{"compound": "Hf₀.₅Zr₀.₅O₂ on Si(001) with an interfacial SiO₂ layer", "system": "Hf atom (bonded to 1 H at 1.86 Å and 6 O at 2.00 to 2.52 Å; bonded to the added H; 0.9 Å into the amorphous SiO2 from the SiO2/Hf0.5Zr0.5O2 interface nearest the channel's lower face) at interstitial H (charge -1; 1.8 Å into the amorphous SiO2 from the SiO2/Hf0.5Zr0.5O2 interface nearest the channel's lower face) in a stack", "method": "PBEsol ΔSCF on HSE06 geometries", "remark": "atoms' shifts narrowly missed their lab check; one small model of the interface; without the defect, a final state kept from drawing electrons into an empty level; a final state kept from drawing electrons into an empty level; the frozen core made Hf's shifts 21% too large in test molecules", "ΔEB(Hf 4f) relative to the same atom in the defect-free system [eV]": -1.02, "contribution of initial-state effects to the hafnium 4f XPS shift compared with the same atom without the defect [eV]": -0.95, "Hf 4f ΔBE, final-state part (with defect minus without, same atom) [eV]": -0.07}
{"compound": "amorphous HfO2 on amorphous SiO2", "system": "Hf atom (bonded to 6 O at 2.01 to 2.21 Å; bonded to the added O; 1.4 Å into the amorphous HfO2 from the interface) at interstitial O (charge +2; 1.8 Å into the amorphous HfO2 from the interface) in a stack", "method": "PBEsol ΔSCF on HSE06 geometries", "remark": "atoms' shifts narrowly missed their lab check; one small model of the interface; includes a wider rearrangement of the stack; atoms move off their sites; the frozen core made Hf's shifts 21% too large in test molecules", "ΔEB(Hf 4f) relative to the same atom in the defect-free system [eV]": 0.72, "contribution of initial-state effects to the hafnium 4f XPS shift compared with the same atom without the defect [eV]": 0.69, "Hf 4f ΔBE, final-state part (with defect minus without, same atom) [eV]": 0.03}
{"compound": "ordered Hf₀.₅Zr₀.₅O₂", "space_group": "Pc, No. 7", "system": "La_Zr–N_O center, polar orthorhombic phase, Hf and Zr in alternate (001) planes, charge +2, on the O site with 2 Hf at 2.04 to 2.13 Å and 1 Zr at 2.17 Å, atom: Hf with 6 O at 2.08 to 2.22 Å and 1 N at 2.28 Å, 2.2 Å from the defect", "method": "r2SCAN ΔSCF", "remark": "such values missed their lab check, which had only other elements; the frozen core may make Hf's shifts 10 to 20% too large", "binding-energy shift of the Hf 4f photoemission peak from its position in the defect-free material [eV]": 0.21, "Hf 4f initial-state CLS vs. defect-free bulk [eV]": 0.25, "final-state contribution to the Hf 4f core-level shift relative to the perfect crystal [eV]": -0.04}
{"compound": "alpha-Al₂O₃", "space_group": "R3̄c, No. 167", "system": "Ge_Al–Hf_Al center, charge -2, atom: Hf with 6 O at 1.98 to 2.21 Å, part of the defect", "method": "PBEsol ΔSCF on r2SCAN geometries", "remark": "such values missed their lab check, which had only other elements; the frozen core may make Hf's shifts 10 to 20% too large; less sure, as charge may have moved towards the hole", "Hf 4f binding energy minus that of hafnium substituting for aluminum in charge state +1 [eV]": -2.72}
{"compound": "a-HfO₂/a-InGaZn₄O₇ stack", "system": "Hf atom (bonded to 7 O at 2.01 to 2.71 Å; 2.7 Å from the defect's centre; 3.9 Å into the amorphous HfO2 from the interface) at interstitial H (charge +1; 1.8 Å into the amorphous HfO2 from the interface) in a stack", "method": "r2SCAN ΔSCF on HSE06 geometries", "remark": "atoms' shifts narrowly missed their lab check; one small model of the interface; the frozen core made Hf's shifts 21% too large in test molecules", "ΔEB(Hf 4f) relative to the same atom in the defect-free system [eV]": 0.53}
{"compound": "a-HfO₂/a-InGa₃Zn₂O₈ stack", "system": "Hf atom (bonded to 5 O at 2.04 to 2.40 Å and 1 N at 2.04 Å; bonded to the added N; 2.4 Å into the amorphous HfO2 from the interface) at an O vacancy with added N (charge -1; 1.0 Å into the amorphous HfO2 from the interface) in a stack", "method": "r2SCAN ΔSCF on HSE06 geometries", "remark": "atoms' shifts narrowly missed their lab check; one small model of the interface; the frozen core made Hf's shifts 21% too large in test molecules", "Hf 4f XPS peak shift toward higher binding energy from the average position inside the amorphous HfO₂ before the defect is introduced [eV]": -0.65}
{"compound": "hexagonal La₂O₃", "space_group": "P3̄m1, No. 164", "system": "Ge_La–Hf_La center, charge +2, atom: Hf with 6 O at 2.09 to 2.17 Å, part of the defect", "method": "PBEsol ΔSCF on r2SCAN geometries", "remark": "such values missed their lab check, which had only other elements; the frozen core may make Hf's shifts 10 to 20% too large", "Hf 4f binding energy minus that of hafnium substituting for lanthanum in charge state +1 [eV]": 0.13}
{"compound": "Si(001) with an overlayer of HfO₂", "system": "Hf atom (bonded to 5 O at 1.99 to 2.08 Å and 1 Cl at 2.73 Å; bonded to the added Cl; 2.5 Å into the amorphous HfO2 from the interface) at a Si dangling bond (backed by three Si) with added Cl (charge 0; at the interface) in a stack", "method": "HSE06 ΔSCF", "remark": "atoms' shifts narrowly missed their lab check; one small model of the interface; the frozen core made Hf's shifts 21% too large in test molecules", "Hf 4f XPS peak shift toward higher binding energy from the average position inside the amorphous HfO₂ before the defect is introduced [eV]": 0.00}
{"compound": "a-HfO₂/a-Al₂O₃ stack", "system": "Hf atom (bonded to 6 O at 2.02 to 2.41 Å; 2.2 Å from the defect's centre; 3.6 Å into the amorphous HfO2 from the interface) at an O vacancy (charge 0; 5.1 Å into the amorphous HfO2 from the interface) in a stack", "method": "PBEsol ΔSCF on HSE06 geometries", "remark": "atoms' shifts narrowly missed their lab check; one small model of the interface; the frozen core made Hf's shifts 21% too large in test molecules", "ΔEB(Hf 4f) relative to the same atom in the defect-free system [eV]": -0.35, "contribution of initial-state effects to the hafnium 4f XPS shift compared with the same atom without the defect [eV]": -0.02, "Hf 4f ΔBE, final-state part (with defect minus without, same atom) [eV]": -0.33}
{"compound": "monolayer WSe₂ capped with amorphous HfO₂", "system": "Hf atom (bonded to 7 O at 2.05 to 2.54 Å and 1 F at 2.08 Å; bonded to the added F; 3.0 Å into the amorphous HfO2 from the interface) at an O dangling bond (backed by two Hf) with F in place of the O (charge 0; 1.4 Å into the amorphous HfO2 from the interface) in a stack", "method": "PBEsol ΔSCF on HSE06+D3(BJ) geometries", "remark": "atoms' shifts narrowly missed their lab check; one small model of the interface; the frozen core made Hf's shifts 21% too large in test molecules", "ΔEB(Hf 4f) relative to the same atom in the defect-free system [eV]": 0.22, "contribution of initial-state effects to the hafnium 4f XPS shift compared with the same atom without the defect [eV]": 0.23, "Hf 4f ΔBE, final-state part (with defect minus without, same atom) [eV]": -0.01}
{"compound": "m-HfO₂(010) clad between Pt(111) electrode layers", "system": "Hf atom (bonded to 5 O at 1.99 to 2.25 Å, 1 F at 2.11 Å and 1 Pt at 3.20 Å; bonded to the added F; 3.0 Å into the monoclinic HfO2(010) from the electrode's outer plane) at F on O's site (2.4 Å into the monoclinic HfO2(010) from the electrode's outer plane) in a stack", "method": "LAK ΔSCF on r2SCAN geometries", "remark": "atoms' shifts narrowly missed their lab check; one small model of the interface; the shift's zero is unsure by a few tenths of an eV; the frozen core made Hf's shifts 21% too large in test molecules", "Hf 4f binding energy shift referenced to the average in defect-free monoclinic HfO₂(010) at 3–5.5 Å from the metal [eV]": 0.06}